Crystal & System & Functional & Remark & Result \\
\hline
O vacancy with 2 N in place of 2 O beside it near the interface of Al2O3 on GaN(0001) & interface 1, GaN (0001) (Ga face)/amorphous Al₂O₃, d = 0.8 Å into the Al₂O₃ & HISS & one site in one model; a metastable level in HSE06; its depth differs with its charge; the same calculation in HSE06 missed its lab check & defect transition level (-1/-2) above EV of GaN 3.08 eV \\
a Si dangling bond (backed by three N) with P in place of the Si near the interface of Si3N4 on the polar faces of GaN & 5.1 Å into the amorphous Si3N4 from interface 2, the N face, (000-1), of GaN against Si3N4 & TASK & one site in one model; the glass itself may hold the carrier; the defect moves or rebonds away from this site; the same calculation in HSE06 missed its lab check & defect transition level (+2/0) above EV of GaN 0.73 eV \\
Ga vacancy point defect near the junction of GaN(0001) and Al₀.₂₅Ga₀.₇₅N lattice-coherent with it in the plane & 6.1 Å inside Al₀.₂₅Ga₀.₇₅N, measured from interface 2 with the N-polar (0001̄) face of GaN, bonded to 4 N & TASK & one site in one model; the same calculation in HSE06 missed its lab check & defect transition level (0/-1) above EV of GaN 0.79 eV; defect transition level (-1/-2) above EV of GaN 1.16 eV; defect transition level (-2/-3) above EV of GaN 1.58 eV \\
V_N near the SiO₂/GaN interface on the polar faces of GaN & GaN (0001̄) N-face against SiO₂, interface 2, 3.2 Å into GaN, site bonded to 4 Ga & r²SCAN & one site in one model; a metastable level in HSE06; the same calculation in HSE06 missed its lab check & defect transition level (0/-1) above EV of GaN 2.33 eV \\
(V_O + N) near the interface of GaN(0001) with overlying HfO₂ & interface 1, GaN (0001) (Ga face)/amorphous HfO₂, d = 0.8 Å into the HfO₂ & HSE & one site in one model; a metastable level; includes a wider rearrangement of the stack; this method missed its lab check & defect transition level (+1/0) above EV of GaN 1.39 eV; defect transition level (0/-1) above EV of GaN 1.04 eV \\
Ga vacancy point defect near the junction of GaN(0001) and Al₀.₅Ga₀.₅N lattice-coherent with it in the plane & GaN (0001) Ga-face against Al₀.₅Ga₀.₅N, interface 1, 6.2 Å into GaN, site bonded to 4 N & HSE & one site in one model; a metastable level; the defect moves or rebonds away from this site; this method missed its lab check & defect transition level (+3/+2) above EV of GaN 0.92 eV; trap level (+3/+2) below EC of GaN 2.29 eV; defect transition level (+3/+2) above EV of Al₀.₅Ga₀.₅N 1.39 eV; trap level (+3/+2) below EC of Al₀.₅Ga₀.₅N 2.76 eV \\
Si on Ga's site with added H near the interface of Al2SiO5 on GaN(0001) & Ga-face GaN(0001)/Al₂SiO₅, interface no. 1, 3.5 Å on the GaN side & TASK & one site in one model; a metastable level in HSE06; the passivant doesn't stay bonded at the defect; the same calculation in HSE06 missed its lab check & defect transition level (+1/0) above EV of GaN 0.75 eV \\